DFT results

formula	system	method	remark	initial-state O 1s binding-energy shift (relative to its element's mean in the defect-free film) [eV]	initial-state O 1s binding-energy shift (relative to the same atom without the defect) [eV]
amorphous ternary oxide containing gallium and zinc in a mole ratio of 2 to 1	O atom (bonded to 2 Ga and 1 Zn; 3.13 Å from the defect) at interstitial H (charge +1; as a hydroxyl; nearest metals Ga at 2.3 Å, Zn at 2.6 Å, Zn at 2.6 Å, Ga at 3.1 Å and Zn at 3.1 Å)	DFT-r2SCAN	not checked against measurements; a learned potential made the glass; without the cell's charged background, about 0.2 eV higher per unit of positive charge; with the core hole its sign may differ	-0.25	0.09